La3Cu4P4O2 (No. 139), r2SCAN structure / r²SCAN / product of bulk resistivity and electron mean free path for current along a, with constant mean free path 24.2 ×10⁻¹⁶ Ω m² / ρλ along the c axis at constant λ 138 ×10⁻¹⁶ Ω m² / ρ0λ from the directionally averaged conductivity in the constant-mean-free-path approximation 33.3 ×10⁻¹⁶ Ω m²
amorphous mixed oxide of indium, gallium and zinc in the atomic proportions 3:1:2, O atom (bonded to 3 In and 1 Ga at 1.89 to 2.37 Å), defect-free, quenched sample 2 / r2SCAN with semicore states (remark: such values missed their lab check; a learned potential made the glass; the sign means little, as η is near 1) / C_Q(¹⁷O) 2.38 MHz
lanthanum substituted on the hafnium site at the 180° domain wall on (100) in ferroelectric Pca2_1 Hf0.5Zr0.5O2, with the tetragonal pattern reversed and the polar layers in register, cations ordered in planes that alternate along c, charge -1, defect at (0, 0, 0) of the non-polar parent's cell, one defect per 51 Å² of wall / r2SCAN+rVV10 (remark: not checked against measurements; the wall slides freely from some places; uncorrected for its images' field, which can attract the wall) / domain-wall binding energy of the defect (positive = bound) 0.379 eV
a-InGaZnO4 (cooling rate 270 K/ps), O atom (bonded to 1 Ga and 3 Zn at 1.87 to 2.43 Å), defect-free, quenched sample 6 / LAK on r2SCAN geometries (remark: such values missed their lab check; a learned potential made the glass) / C_Q(¹⁷O) -3.28 MHz
gaseous Zn(hmds), name: (bis(trimethylsilyl)amido)zinc / ωB97M-V//ωB97X-D3(BJ) (remark: not checked against measurements) / EA_adiab 1.80 eV
O-enriched TiN(001)/a-SiO2/TiN(001) stack (+1.7 O/nm²), interface 2 / r²SCAN (remark: one small model of the interface) / areal number density of N-Si interface bonds (electrode to oxide) 0.9 per nm² / mean length of N-Si bonds joining the electrode to the oxide 1.74 angstrom / areal number density of Ti-O interface bonds (electrode to oxide) 6.9 per nm² / mean length of Ti-O bonds joining the electrode to the oxide 2.01 angstrom
amorphous In-Ga-Zn oxide (In:Ga:Zn = 1:3:2), O atom (bonded to 1 In and 2 Ga at 1.84 to 2.16 Å), defect-free, quenched sample 4 / r2SCAN with semicore states (remark: such values missed their lab check; a learned potential made the glass) / C_Q(¹⁷O) 5.44 MHz
Si(100)-(2×1), with one H on each dimer atom, etch step (*O)2(*SiH)SiH + H2O2(g) → (*O)2SiH(OH) + *SiH(OH) (H2O2 breaking the Si-Si dimer bond; O inserted in two of its back bonds), 1.18 nm² cell / r2SCAN+rVV10 / ZPE contribution to the adsorption energy of the unreacted adsorbed state 0.05 eV / ΔE_ZPE for the reaction, from isolated reactants to product 0.07 eV